Computed values

ωB97M-V//ωB97X-D3(BJ) gives FeCl$_{2}$(CO)$_{4}$⁻(g) → FeCl(CO)$_{4}$⁻(g) + Cl(g) (remark: not checked against measurements; far from the other functionals; the double hybrid and the other functionals disagree) an energy of dissociation at 0 K of 2.52 eV.
ωB97M-V//ωB97X-D3(BJ) predicts that the unimolecular decomposition of the free RuHF3 cation to H + RuF3⁺ (remark: not checked against measurements; a ground state's spin is unsure) has an energy of dissociation at 0 K of 2.39 eV.
ωB97M-V//ωB97X-D3(BJ) predicts that HfCl$_{4}$(NH$_{3}$)⁺ → Cl⁺ + HfCl$_{3}$(NH$_{3}$) in the gas phase (remark: not checked against measurements) has an energy of dissociation at 0 K of 8.12 eV.
ωB97M-V//ωB97X-D3(BJ) predicts that the gas-phase dissociation SiCl3(OPh)⁻ → SiCl3⁻ + OPh (remark: not checked against measurements) has an energy of dissociation at 0 K of 1.70 eV.
ωB97M-V//ωB97X-D3(BJ) predicts that the unimolecular decomposition HfCl(OH)⁻ → Cl⁻ + Hf(OH) in vacuum (remark: not checked against measurements) has an energy of dissociation at 0 K of 2.31 eV.
ωB97M-V//ωB97X-D3(BJ) gives the gas-phase dissociation In(NHMe)⁻ → In + NHMe⁻ (remark: not checked against measurements; more diffuse functions might bind the anion more) an energy of dissociation at 0 K of 2.34 eV.
ωB97M-V//ωB97X-D3(BJ) gives ClO$_{2}$⁻(g) → ClO⁻(g) + O(g) (remark: not checked against measurements) an energy of dissociation at 0 K of 2.35 eV.
ωB97M-V//ωB97X-D3(BJ) gives RuFCl⁻(g) → RuF⁻(g) + Cl(g) (remark: not checked against measurements) an energy of dissociation at 0 K of 5.35 eV.
ωB97M-V//ωB97X-D3(BJ) gives the unimolecular decomposition RuBr$_{2}$(CO)$_{2}$⁻ → Br⁻ + RuBr(CO)$_{2}$ in vacuum (remark: not checked against measurements) an energy of dissociation at 0 K of 2.34 eV.
ωB97M-V//ωB97X-D3(BJ) predicts that Mo(SiH$_{3}$)F$_{5}$⁻(g) → Mo(SiH$_{3}$)F$_{4}$⁻(g) + F(g) (remark: not checked against measurements) has an energy of dissociation at 0 K of 3.81 eV.
ωB97M-V//ωB97X-D3(BJ) gives the gas-phase dissociation GaF3(NCMe)⁻ → GaF2(NCMe) + F⁻ (NCMe: acetonitrile) (remark: not checked against measurements) an energy of dissociation at 0 K of 3.36 eV.
ωB97M-V//ωB97X-D3(BJ) gives CF3 neutral loss (Al(CF3)Cl2⁻ → AlCl2⁻, gas phase) (remark: not checked against measurements) an energy of dissociation at 0 K of 2.48 eV.
ωB97M-V//ωB97X-D3(BJ) gives the gas-phase dissociation TeMeCl⁻ → TeMe⁻ + Cl (remark: not checked against measurements) an energy of dissociation at 0 K of 2.47 eV.
ωB97M-V//ωB97X-D3(BJ) gives the NCl⁺ + H dissociation pathway of isolated NHCl⁺ (remark: not checked against measurements; a ground state's spin is unsure) an energy of dissociation at 0 K of 3.68 eV.
ωB97M-V//ωB97X-D3(BJ) gives the gas-phase dissociation AlMe(tBu)⁻ → AlMe + tBu⁻ (remark: not checked against measurements) an energy of dissociation at 0 K of 2.42 eV.
ωB97M-V//ωB97X-D3(BJ) predicts that the gas-phase dissociation Al(CF3)Cl⁻ → Al(CF3) + Cl⁻ (remark: not checked against measurements) has an energy of dissociation at 0 K of 2.19 eV.
ωB97M-V//ωB97X-D3(BJ) predicts that the gas-phase dissociation Hhfac⁺ → CF3C(OH)CHCO + CF3⁺ (parent molecule: hexafluoroacetylacetone (enol)) (remark: not checked against measurements) has an energy of dissociation at 0 K of 2.54 eV.
ωB97M-V//ωB97X-D3(BJ) predicts that H atom loss from the rearranged gas-phase NSi$_{2}$H$_{6}$⁺ ion to give SiH$_{3}$NSiH$_{2}$⁺ (parent molecule: disilylaminyl radical) (remark: not checked against measurements) has an energy of dissociation at 0 K of 4.80 eV.
ωB97M-V//ωB97X-D3(BJ) predicts that GeH$_{3}$I⁻(g) → GeH$_{2}$I⁻(g) + H(g) (remark: not checked against measurements) has an energy of dissociation at 0 K of 1.55 eV.
ωB97M-V//ωB97X-D3(BJ) gives the gas-phase dissociation Li(O2CH)⁺ (rearranged) → Li + O2CH⁺ (rearranged) (remark: not checked against measurements) an energy of dissociation at 0 K of 3.53 eV.
ωB97M-V//ωB97X-D3(BJ) gives the gas-phase fragmentation of the Si(CF$_{3}$)⁻ anion to Si⁻ + CF$_{3}$ (remark: not checked against measurements) an energy of dissociation at 0 K of 3.41 eV.
ωB97M-V//ωB97X-D3(BJ) gives the gas-phase dissociation SnMe(NMe2)⁻ → Sn(NMe2)⁻ + CH3 (remark: not checked against measurements) an energy of dissociation at 0 K of 2.28 eV.
ωB97M-V//ωB97X-D3(BJ) gives the gas-phase dissociation CF3CH2I⁻ → CH2ICF2⁻ (as loosely held pieces) + F (parent molecule: 1,1,1-trifluoro-2-iodoethane) (remark: not checked against measurements) an energy of dissociation at 0 K of 2.77 eV.
ωB97M-V//ωB97X-D3(BJ) gives the gas-phase dissociation AsCl2(OEt)⁺ → AsCl2⁺ + OEt (remark: not checked against measurements; a structure keeps a stray imaginary mode; the ion is at best metastable) an energy of dissociation at 0 K of 1.87 eV.
ωB97M-V//ωB97X-D3(BJ) gives SeOBr$_{2}$⁻(g) → SeBr$_{2}$⁻(g) + O(g) (remark: not checked against measurements) an energy of dissociation at 0 K of 3.91 eV.
ωB97M-V//ωB97X-D3(BJ) predicts that the gas-phase dissociation AsH(NHMe)2⁺ → AsH(NHMe) + NHMe⁺ (rearranged) (remark: not checked against measurements) has an energy of dissociation at 0 K of 0.62 eV.
ωB97M-V//ωB97X-D3(BJ) predicts that the gas-phase dissociation Ir(CO)(PMe3)⁻ → Ir(PMe3)⁻ + CO (remark: not checked against measurements; includes a large, rough spin-orbit shift; a ground state's spin is unsure) has an energy of dissociation at 0 K of 2.98 eV.
ωB97M-V//ωB97X-D3(BJ) predicts that the splitting of gaseous NiBr⁻ into a neutral nickel atom and a singly charged bromine anion (remark: not checked against measurements; the double hybrid and the other functionals disagree; a ground state's spin is unsure) has an energy of dissociation at 0 K of 1.57 eV.
ωB97M-V//ωB97X-D3(BJ) predicts that the gas-phase dissociation Al(NEt2)2⁺ → Al(NEt2)⁺ + NEt2 (remark: not checked against measurements) has an energy of dissociation at 0 K of 4.13 eV.
ωB97M-V//ωB97X-D3(BJ) predicts that the gas-phase dissociation MoO2Cl(OiPr)⁻ → MoO2Cl⁻ + OiPr (remark: not checked against measurements; a ground state's spin is unsure) has an energy of dissociation at 0 K of 3.66 eV.
ωB97M-V//ωB97X-D3(BJ) gives HfH$_{2}$Cl⁻(g) → HfHCl⁻(g) + H(g) (remark: not checked against measurements; spin-contaminated) an energy of dissociation at 0 K of 2.94 eV.
ωB97M-V//ωB97X-D3(BJ) predicts that the unimolecular decomposition SiF$_{3}$(NCO)⁻ → F⁻ + SiF$_{2}$(NCO) in vacuum (remark: not checked against measurements) has an energy of dissociation at 0 K of 3.95 eV.